Simulation summary

| Crystal | Method | Remark | Result |
|---|---|---|---|
| amorphous Sn–Sb–Te (12 at.% Sn, 52 at.% Sb and 36 at.% Te) | r2SCAN+rVV10 | a learned potential made the glass; this method failed its lab check; its conductivities tend to be low | thermal conductivity at 100 K from Allen-Feldman theory 0.173 W/(m K); thermal conductivity at 150 K from Allen-Feldman theory 0.180 W/(m K); thermal conductivity at 200 K from Allen-Feldman theory 0.183 W/(m K); thermal conductivity at 250 K from Allen-Feldman theory 0.184 W/(m K); thermal conductivity at 400 K from Allen-Feldman theory 0.186 W/(m K); thermal conductivity at 500 K from Allen-Feldman theory 0.186 W/(m K) |
| amorphous Hf57Al43 oxide | r2SCAN+rVV10 | a learned potential made the glass; this method failed its lab check; its conductivities tend to be low | thermal conductivity at 600 K from Allen-Feldman theory 1.08 W/(m K) |